| compound | symmetry | case | method | calculated VBM–CBM gap [eV] | experimental value |
|---|---|---|---|---|---|
| SnPbS2 | P21/c, no. 14 | atomically thin sheet, 3 ML | GW (G0W0@r2SCAN) | 1.8 | bulk SnPbS2 (Pnma): optical gap 1.05 eV |
| Al4Fe5W | P4/mmm, no. 123 | - | HSE06 | 0.0 | - |
| Mo3V2Nb4 | P-3m1, no. 164 | - | HSE06 | 0.0 | - |
| InSbSeTe2 | R-3m, no. 166 | atomically thin sheet, 2 ML | HSE06+D3 | 0.9 | - |